First-principles data

r2SCAN+rVV10//rev-vdW-DF2 gives CH$_{3}$CH(CH$_{3}$)OH* on Ru(0001) with C5H5 preadsorbed at 1.9 nm⁻² (surface cell area 1.59 nm²) (remark: the same calculation in rev-vdW-DF2 missed its lab check on clean surfaces; the clean surface's cell may differ in width) a weakening of adsorption relative to the clean surface (positive if weaker) of 0.24 eV. r2SCAN ΔSCF on r2SCAN+rVV10 geometries predicts that a Ta atom (in C8H24N4Ta; bonded to 4 N, and to 2 O of the surface) of the adsorbed product of the step O-H* + Ta(NMe2)5 → O-Ta(NMe2)4* + HNMe2 on amorphous HfO$_{2}$ surface at a coverage of 6.7 OH per nm² (at a coverage of 0.84/nm²) (remark: not checked against measurements; one small patch, and a learned potential made the glass; the product may have lower forms; less sure for a transition metal in a compound) has a ΔE$_{B}$(Ta 4f7/2) relative to Ta bonded to 5 N in gas-phase PDMAT of 0.43 eV, an initial-state part of the Ta 4f7/2 shift (relative to Ta bonded to 5 N in gaseous Ta(NMe2)5) of 1.21 eV and a final-state (screening) part of the Ta 4f7/2 shift (relative to Ta bonded to 5 N in gaseous Ta(NMe2)5) of -0.78 eV. r²SCAN gives the layered hexagonal polymorph of Al$_{0.75}$Sc$_{0.25}$N (kept unbuckled) containing 4.17% hafnium in its cation sublattice and 4.17% carbon in its anion sublattice (cell and ions relaxed to zero stress, single Al$_{34}$Sc$_{12}$Hf$_{2}$C$_{2}$N$_{46}$ SQS cell) (remark: not checked against measurements) a lattice constant a of 3.415 Å and a c-axis lattice parameter of 4.318 Å. RPBE predicts that an O interstitial complexed with substitutional P in diamond-cubic Ge [Fd$\bar{3}$m] (defect charge +1, Cs point symmetry, lattice constants taken from experiment) has a length of the O–P bond at the defect center in a supercell of 64 lattice sites with single-k-point sampling of 1.593 Å. collision-limit rate theory on PBE0-D3(BJ)//ωB97X-D3(BJ) predicts that the ligand-exchange pathway from TiH$_{3}$I + AlH$_{3}$ to TiH$_{4}$ + AlH$_{2}$I in the gas phase (remark: not checked against measurements; no saddle was found, and the real rate may be far lower; the pair may be trapped as a complex) has a log10 of the upper-bound bimolecular rate constant in cm³/(molecule·s) at 100 °C (high-pressure limit) of -16.1, a log10 of the upper-bound bimolecular rate constant in cm³/(molecule·s) at 200 °C (high-pressure limit) of -14.7, a log10 of the upper-bound bimolecular rate constant in cm³/(molecule·s) at 300 °C (high-pressure limit) of -13.7 and a log10 of the upper-bound bimolecular rate constant in cm³/(molecule·s) at 400 °C (high-pressure limit) of -13.1. r²SCAN predicts that Mo-for-Si substitution at the Si-terminated CoSi$_{2}$(111)/Ta-terminated TaN(0001) (WC-type) CSL interface (ground-state solute site, one solute per 0.86 nm² of interface, lattice-matched at 7:12 surface cells with a 10.9° twist, TaN strained by -2.2% and -2.2%) (remark: an idealized interface, with no sites tried inside the TaN) has a d$_{min}$(Mo-Si) at the Mo solute of 2.41 Å, a d$_{min}$(Mo-Co) at the Mo solute of 2.70 Å, a Bader charge of solute Mo of 0.38 e and a Voronoi cell volume of the Mo solute of 13.0 Å³. r²SCAN predicts that a Co interstitial in Aurivillius-phase SrBi$_{2}$Ta$_{2}$O$_{9}$ [Cmc2$_{1}$] (remark: a lower state may be missing) has a N$_{unpaired}$ (q = +5) of 4, a N$_{unpaired}$ (q = +4) of 3, a N$_{unpaired}$ (q = +3) of 2, a N$_{unpaired}$ (q = +1) of 0.0, a N$_{unpaired}$ (q = -1) of 0.0 and a local magnetic moment on the Co atom in charge state +5, within its PAW sphere of 2.26 μB. RPBE on r2SCAN geometries predicts that Ga on the N site in VN [P$\bar{6}$m2] (remark: not checked against measurements) has a Ga impurity formation energy, referenced to bulk Ga and N$_{2}$ of 8.01 eV. TASK gives H interstitial near the Si$_{2}$N$_{2}$O–Si(001) interface (2.7 Å on the Si side of interface 1, coordinated by 1 N at charge +1 and by 1 Si at charge -1) (remark: one site in one model; shallow levels aren't counted; its depth differs with its charge) a charge state of lowest formation energy with E$_{F}$ at the silicon valence band edge of 1 e and a stable charge state at the Si CBM of -1 e. LAK on r2SCAN geometries gives an O atom (neighbours Zn at 1.87 Å (which has 4 O), Zn at 1.89 Å (4 O), In at 2.02 Å (6 O); 2.35 Å from the defect) at an O vacancy holding two H (charge 0; as two H on metals; the missing O was bonded to 2 In and 2 Zn; nearest metals Zn at 2.1 Å, Zn at 2.1 Å, In at 2.2 Å, In at 2.8 Å and Zn at 3.2 Å) in amorphous oxide of In and Zn in the atomic ratio 1:5 (remark: such values missed their lab check; a learned potential made the glass) a ¹⁷O C_Q of 4.27 MHz and an EFG tensor asymmetry of 0.49. rev-vdW-DF2 predicts that the band of the Si-N stretch of NH2 bonded to Hf and Si (4 modes per cell) at the reacting site after the step N-H* + Hf(OMe)4 → N-Hf(OMe)3* + MeOH on β-Si3N4(0001) with 6.0 NH2 and 6.0 NH per nm² (1.5 nm² cell) (remark: the product may have lower forms) has a mean bond distance of the stretching bonds of 1.761 Å. r2SCAN+rVV10 predicts that initially bare 4H-SiC(11-20), after adsorbing 22.4 F per nm² (1.07 nm² cell) (remark: a rebuilt layer, which a real surface needn't reach; from a provisional projection) has an ICOHP before modification, averaged over the intact back bonds between C and lifted surface Si bound to 3 added F of -9.28 eV and an average ICOHP of the intact Si–C back bonds after modification for a lifted surface Si atom bonded to 3 added F of -7.22 eV. GGA-PBEsol predicts that the band of the symmetric C-H stretch of CH3 bonded to N (6 modes per cell) at the reacting site after the step Zn-O-H* + Hf(NMe2)4 → Zn-O-Hf(NMe2)3* + HNMe2 (earlier: ZnMe2 binds at O-H and loses Me as CH4, then H2O replaces the grafted group's Me with OH, releasing CH4) on low-cristobalite SiO$_{2}$(101) (single-silanol coverage: 4.9 nm⁻²) (cell area 1.6 nm²) (remark: the product may have lower forms) has a mean bond distance of the stretching bonds of 1.110 Å. HSE predicts that a Cr interstitial complexed with substitutional In in diamond cubic Si [Fd$\bar{3}$m] (charge +1, spin 2, about Cs symmetry, nucleus: Cr with 9 Si at 2.52 to 2.85 Å and 1 In at 2.61 Å, part of the defect and with the most spin) has a net unpaired spin inside the atomic Voronoi polyhedron of 3.798 electrons, a s-projected spin magnetization within the atom's PAW sphere of 0.038 electrons, a p-projected spin magnetization within the atom's PAW sphere of 0.038 electrons and a d contribution to the site's PAW-sphere spin magnetisation of 3.541 electrons. HSE predicts that Y on the Ge site complexed with Si on the Ge site in α-quartz GeO$_{2}$ [P3$_{1}$21] (charge 0, spin 1/2, about C1 symmetry, nucleus: O with 1 Ge at 1.80 Å and 1 Y at 2.48 Å, with the most spin) (remark: a lower, rearranged state exists) has a ¹⁷O A$_{iso}$ of -44.8 MHz, an anisotropic ¹⁷O hyperfine coupling constant b (A∥ = a + 2b) of -135 MHz, a nuclear quadrupole coupling constant of ¹⁷O of -14.2 MHz, an asymmetry parameter of the electric-field-gradient (EFG) tensor of 0.81, a net unpaired spin inside the atomic Voronoi polyhedron of 0.926 electrons and a s-projected spin magnetization within the atom's PAW sphere of 0.012 electrons. RPBE//rev-vdW-DF2 gives the reaction Ir(CH2CHCHCH2)(Cp)* → Ir(CH2CHCHCH2)* + (Cp)* on Ir(100) (remark: this method puts whole depositions too far uphill) a reaction energy for separately adsorbed reactants and products of -3.63 eV. TASK gives a vacancy on the Ge site near the interface of SiO$_{2}$ and relaxed Si$_{0.25}$Ge$_{0.75}$ (001) (9.0 Å into Si$_{0.25}$Ge$_{0.75}$ from interface 2, local environment 3 Ge + 1 Si) (remark: one site in one model; a nearby site is lower; a lower state of another sort isn't counted; the same calculation in HSE06 missed its lab check) a Fermi level position above the Si$_{0.25}$Ge$_{0.75}$ VBM where the stable charge state changes between 0 and -1 of 0.05 eV. HSE gives the Zn vacancy complexed with Sn on the Zn site in B4 ZnO (lowest-energy structure taken separately for each charge) (remark: not checked against measurements) a formation energy change ΔE$_{form}$ of the defect in charge state 0 for a +1.5% hydrostatic change in cell volume of -119 meV, a strain-induced shift in formation energy under -2% in-plane biaxial strain on (001), charge state q = 0 of 331 meV, a strain-induced shift in formation energy under +2% in-plane biaxial strain on (001), charge state q = 0 of -395 meV, a change in defect formation energy at -1% strain under uniaxial stress along [100] for charge state 0, most favorable orientation of 46 meV and a change in defect formation energy at +1% strain under uniaxial stress along [100] for charge state 0, most favorable orientation of -59 meV. HSE gives the N vacancy complexed with Si on the Al site in wurtzite AlN (N↑ − N↓ equivalent to 0 μB at q = 0 and 1 μB at q = -1) (remark: such values missed their lab check) a PL band width W(0 K) for hole capture by the -1 state of 0.53 eV. ωB97X-D3(BJ) predicts that the transition state of the gas-phase oxidative addition Ir(Me-amd)(CO) + H2O → IrH(Me-amd)(OH)(CO) (singlet path; Me-amd: N,N'-dimethylacetamidinate) has an imaginary frequency ν‡ (absolute value) of 1146 cm⁻¹ and a net Hirshfeld charge on the first reactant moiety of 0.07 e. RPBE//rev-vdW-DF2 gives the deposition of solid Co from one Co(CH$_{2}$CHCH$_{2}$)(CO)$_{3}$(g) and 9/2 O$_{2}$(g), releasing 6 CO$_{2}$(g) and 5/2 H$_{2}$(g) (remark: this method missed its lab check, putting depositions too far uphill) an electronic reaction energy ΔE$_{r}$ of -18.76 eV, a free energy change of the reaction at 200 °C, 1 bar of each gas of -20.40 eV, a free energy change of the reaction at 300 °C, 1 bar of each gas of -20.68 eV and a free energy change of the reaction at 400 °C, 1 bar of each gas of -20.97 eV. binary-encounter-Bethe (BEB) theory on G0W0 levels//ωB97X-D3(BJ) predicts that gaseous SeF4 (name: selenium tetrafluoride) (remark: not checked against measurements) has a total electron impact ionisation cross-section at 200 eV of 7.15 Å², a total electron impact ionisation cross-section at 500 eV of 4.72 Å² and a total electron impact ionisation cross-section at 1000 eV of 3.00 Å². r²SCAN gives Hf on Si's site near the interface of Hf0.5Zr0.5O2/SiO2 on Si(001) (0.1 Å from interface 2 (first SiO$_{2}$/Hf$_{0.5}$Zr$_{0.5}$O$_{2}$ interface), on the a-Hf$_{0.5}$Zr$_{0.5}$O$_{2}$ side, 4 O in the site's coordination shell) (remark: one site in one model; one charge is only metastable; not converged with the cell's size; the same calculation in HSE06 missed its lab check) a trap energy E$_{T}$ − E$_{V}$ for the 0/-1 transition, referenced to the Si valence band of 2.01 eV. r²SCAN gives an O atom (bonded to 3 Ga; 3.61 Å from the defect) at interstitial H (charge -1; as a hydroxyl; nearest metals Ga at 2.3 Å, Ga at 2.5 Å, Ga at 2.5 Å, Ga at 2.6 Å and In at 3.0 Å) in amorphous oxide of In and Ga in the atomic ratio 1:2 (remark: not checked against measurements; a learned potential made the glass; metals trap two of the electrons, and in HSE06 such forms are almost never as stable as charge +1; includes a lasting rearrangement of the glass; without the cell's charged background, about 0.2 eV higher per unit of positive charge; with the core hole its sign may differ) an initial-state O 1s core-level binding energy shift relative to the O average in the defect-free film of 0.46 eV and a defect-induced initial-state shift in the O 1s binding energy of the same atom of -0.09 eV.